Computed values

Ga₂Al₂PAs₃ in Amm2, Sn_Al defect (next to 2 As and 2 P), 1 in 8
functional: optB88-vdW
remark: doubtful: it includes the strain energy of another functional's geometry
substitution energy E_sub: 2.06 eV

TaNb₂Ge₆ in C222, Hf_Ta defect, 1 in 4
functional: HSE06 hybrid DFT
substitution energy E_sub: -0.56 eV

ZrAuZn2 in F-43m, Ni substituting for Zn (next to 4 Au and 4 Zn), 1 in 16
functional: r2SCAN meta-GGA
substitution energy E_sub: -0.10 eV

Ba4PtO6 in R-3c, Nb substituting for Pt, 1 in 4
functional: HSE06 hybrid DFT
remark: doubtful: it includes the strain energy of another functional's geometry
substitution energy E_sub: -5.47 eV